Simulation summary

Nb2Pd (I4/mcm), (101) surface, 6.0 Å film by DFT-PBEsol => density of states within about 0.2 eV of the Fermi level 1.108 states/eV per atom
Ga3ZnCa(100) (#107), 8.3 Å slab by DFT-HSE06 => theoretical band gap 0.00 eV
Tl13Na3K8 (#166), neutral potassium interstitial (K_{i}), 24 atoms/cell by DFT-r2SCAN => largest shift of a host atom 1.008 Å
LaAgO (P4/nmm) by DFT-PBEsol => elastic constant C44 12.41 GPa, Poisson's ratio (Hill average) 0.344, longitudinal speed of sound in a polycrystal 3.723 km/s, transverse speed of sound in a polycrystal 1.814 km/s, elastic Debye temperature 221.6 K
PdCoSi (#129), neutral palladium-site vacancy (V_{Pd}), 24 atoms/cell by DFT (LDA) => density of states within about 0.4 eV of the Fermi level 0.898 states/eV per atom
CuSrAs(11-20) (#187), 10.4 Å slab by DFT-PBEsol => density of states within about 0.2 eV of the Fermi level 0.099 states/eV per atom
InGa3P2As2 (Cm) by DFT-HSE06 => formation energy -0.42 eV per atom
Sn2CdZnPb4Te8 (#139) by DFT-r2SCAN (remark: doubtful) => density of states within about 0.4 eV of the Fermi level 0.158 states/eV per atom
Al3Ga3In2N8 (#8) by r2SCAN+D4 => theoretical widest gap near the Fermi level 1.863 eV, theoretical gap between filled and empty levels 1.863 eV
Nb5TaB8 (#5) by DFT-r2SCAN => formation energy -0.84 eV per atom
AlIn3Sb4 (#12) by DFT-HSE06 => density of states within about 0.2 eV of the Fermi level 0.509 states/eV per atom
AgRbI2 (#119), neutral silver-site vacancy (V_{Ag}), 36 atoms/cell by DFT-r2SCAN => theoretical widest gap near the Fermi level 2.887 eV, theoretical gap between filled and empty levels 0.000 eV